DFT results

* Y2PdCu (P2_1/m): r2SCAN wavelength (dip in reflectance) 400 nm, reflectance (dip in reflectance) 37 %
* V2Mo3Al (C2/m): r2SCAN wavelength (dip in reflectance) 410 nm, reflectance (dip in reflectance) 56 %
* Y2InGe2 (Cmmm): r2SCAN wavelength (dip in reflectance) 420 nm, reflectance (dip in reflectance) 49 %
* Ca5In4Ge (P4/mmm): r2SCAN wavelength (dip in reflectance) 480 nm, reflectance (dip in reflectance) 50 %
* HfIrPdGa (F-43m): r2SCAN wavelength (dip in reflectance) 680 nm, reflectance (dip in reflectance) 30 %
* Sc6GeAs5 (C2/m): r2SCAN wavelength (dip in reflectance) 620 nm, reflectance (dip in reflectance) 37 %
* CuPdIrS4 (Imma): r2SCAN wavelength (dip in reflectance) 520 nm, reflectance (dip in reflectance) 33 %
* Y3Al4Ge2 (C2/m): r2SCAN wavelength (dip in reflectance) 420 nm, reflectance (dip in reflectance) 48 %
* K4Ag3Br10 (I4/mmm): r²SCAN+rVV10 wavelength (dip in reflectance) 430 nm, reflectance (dip in reflectance) 1 %
* Ca2Ir2Ge2B (C2/m): r2SCAN wavelength (dip in reflectance) 510 nm, reflectance (dip in reflectance) 36 %
* Zn2Ga5 (C2/c): r2SCAN wavelength (dip in reflectance) 600 nm, reflectance (dip in reflectance) 81 %
* CaMg2Au4 (I4/mmm): r2SCAN wavelength (dip in reflectance) 650 nm, reflectance (dip in reflectance) 58 %
* Ca3Ga2Sn2 (C2/m): r2SCAN wavelength (dip in reflectance) 600 nm, reflectance (dip in reflectance) 46 %
* MoGaB (Cmcm): r2SCAN wavelength (dip in reflectance) 670 nm, reflectance (dip in reflectance) 43 %
* HfTaNb2C4 (P2/m): r2SCAN wavelength (dip in reflectance) 470 nm, reflectance (dip in reflectance) 31 %
* Ho2Te5 (Cmcm): r²SCAN+rVV10 wavelength (dip in reflectance) 510 nm, reflectance (dip in reflectance) 24 %